First-principles data

Calculations on La3Mg3Pt2Cu in P-62m with r2SCAN yield a plasma frequency ωp of 3.45 eV, a root-mean-square Fermi velocity of 4.03 ×10⁵ m/s, a λ × ρ0 of 17.8 ×10⁻¹⁶ Ω m², a plasma frequency along the direction where it is lowest of 2.91 eV, a max. plasma freq. of 4.34 eV and a resistivity scaling figure of merit ρλ for the best axis of 11.6 ×10⁻¹⁶ Ω m².

With r2SCAN, we obtain for Ba2Au4ZnIn3 in P-4m2 a plasma frequency ωp of 4.16 eV, a root-mean-square Fermi velocity of 5.21 ×10⁵ m/s, a λ × ρ0 of 16.4 ×10⁻¹⁶ Ω m², a plasma frequency along the direction where it is lowest of 3.90 eV, a max. plasma freq. of 4.29 eV and a resistivity scaling figure of merit ρλ for the best axis of 14.7 ×10⁻¹⁶ Ω m².